Calculated properties

SrBi2Ta2O9(100) (Cmc2_1) deposited on SnO(001) (P4/nmm)
functional: r2SCAN+rVV10
W_sep: 0.52 J/m²
minimum atom–atom distance between film and substrate: 2.74 Å
interface dipole (ID): 1.10 eV

TiN(001) on HfSiO4(101) (zircon structure)
functional: r2SCAN+rVV10
remark: this method failed a lab check: a work of adhesion's change between two substrates
W_sep: 1.26 J/m²
metal–substrate work of adhesion W_a (not exceeding 2σ_metal): 1.26 J/m²
angle of contact: 107 deg

Ta3AlC2(0001) (P6_3/mmc) deposited on Cr(111) (Im-3m)
functional: r2SCAN+rVV10
W_sep: 4.25 J/m²
minimum atom–atom distance between film and substrate: 2.45 Å
Φ(Ta3AlC2) − Φ(Cr): 0.47 eV

Tl(0001) on top of anti-anatase-structured Mo2N(001)
functional: r2SCAN+rVV10
W_sep: 1.68 J/m²
metal–substrate work of adhesion W_a (not exceeding 2σ_metal): 0.94 J/m²
angle of contact: 0 deg
interface spacing: 2.44 Å

CdS(110) (F-43m) deposited on InGaP2(112) (P-4m2) [zincblende (110)], fit 2
functional: r2SCAN+rVV10
W_sep: 1.50 J/m²
d_min across the interface: 2.36 Å
interfacial dipole step Δ_dip: 0.09 eV

TiSi(210) (Pnma) deposited on Sc2O3(100) (Ia-3)
functional: r2SCAN+rVV10
remark: this method failed a lab check: work of separation
W_sep: 1.57 J/m²

Fm-3m YSe(100) on Pnma Sr2Sn(001)
functional: r2SCAN+rVV10
remark: this method failed a lab check: work of separation
W_sep: 0.78 J/m²

Dy2O3(110) (Ia-3) deposited on Lu2WO6(001) (P2/c)
functional: r2SCAN+rVV10
W_sep: 2.83 J/m²
minimum atom–atom distance between film and substrate: 1.90 Å
interface dipole (ID): -1.60 eV